We ran DFT-r2SCAN on Ag6Mo10O33 (space group P-1) and found that its volumetric mass density is 5.44 g/cc, its E_hull (compound itself excluded from the hull) is 15 meV atom⁻¹ and its E_coh is 5.15 eV/atom. As measured, it has a density of 5.26 g/cm³ (single crystal, X-ray density).

We ran r2SCAN+rVV10 on SrSn2As2 (space group R-3m) and found that its shear modulus μ is 35 GPa and its Young's modulus E is 85 GPa.

We ran DFT-r2SCAN on the (100) surface of MgZr3N4 (space group I4/mmm) and found that its molecular CH4 adsorption energy (DFT, r2SCAN) is -0.12 eV.

When Ba2AlCr2F11 (space group P32) is calculated with r2SCAN+U, the magnetization M is 0.00 μB per atom.

When an orthorhombic AlY3O6(0 1 0) slab (space group Cmc21, no. 36) is calculated with r2SCAN+rVV10, the semilocal ionization energy is 7.22 eV and the electron affinity χ from a semilocal functional is 2.16 eV.

When an orthorhombic Ir2Mn(3 1 1) slab (space group Cmmm, no. 65) (no spin) is calculated with DFT-r2SCAN, the surface energy γ is 2.61 J/m².

When monoclinic Zn2Na2Se3 (space group C2/c, no. 15) is calculated with DFT-HSE06, the calculated minimum direct band gap is 2.61 eV.

When stannite ZnCu2GeS4 is calculated with HSE06+D3, the heat of formation is -0.57 eV/atom.

When orthorhombic TaTiKO5 (space group Pnma, no. 62) is calculated with DFT-PBEsol, the bulk elastic modulus is 75 GPa.

When hexagonal Ta31MnLi32O64 (space group P-6m2, no. 187) is calculated with DFT-r2SCAN (remark: the magnetic order is undecided), the max. atomic moment is 3.45 Bohr magnetons and the saturation magnetization is 0.02 T.

When the (100) surface of MnSc2Se4 (space group Fd-3m) is calculated with DFT-r2SCAN, the E_vac − E_VBM is 5.83 eV.

We ran DFT (LDA) on triclinic Zr7MgSrO16 (space group P1, no. 1) and found that its average volume per atom is 12.1 Å^3/atom.

We ran r2SCAN+rVV10 on the (01-11) surface of K2TeS3 (space group P-3) and found that its E_vac − E_VBM is 4.82 eV.

We ran DFT (LDA) on monoclinic Ta3YN6 (space group P21/m, no. 11) and found that its bulk elastic modulus is 273 GPa.

When monoclinic Bi4In4Ba3 (space group C2/m, no. 12) is calculated with r2SCAN+rVV10, the magnetization M is 0.00 μB per atom.

We ran DFT-r2SCAN on cubic CuTcZr2 (space group Fm-3m, no. 225) and found that its heat of formation is -0.29 eV/atom.